Formula, Symmetry, System, Theory, Remark, Result
cubic SiC, "F-43m, cubic", "substitutional Se on the Si site at the (111) intrinsic stacking fault, defect charge of 0", PBEsol on rescaled r2SCAN geometries (VASP), not checked against measurements; the charge may not stay on the guest; a lower structure may be missing, "E_seg at the site nearest the fault plane, negative for binding 0.266 eV"
cubic C, "Fd-3m, cubic", "O solute atom at an C lattice site, coherent TB on (111),, defect charge of 0", HSE06 on r2SCAN geometries, not checked against measurements, "E_seg at the site nearest the fault plane, negative for binding -0.073 eV; segregation energy at the lowest-energy site near the fault (negative = bound) -0.230 eV"
cubic Pt, "Fm-3m, cubic", "V solute atom at an Pt lattice site, coherent TB on (111),", PBEsol on r2SCAN geometries, not checked against measurements; the reference site may not be converged; this method finds another magnetic state, "E_seg at the site nearest the fault plane, negative for binding -0.018 eV; segregation energy at the lowest-energy site near the fault (negative = bound) -0.031 eV"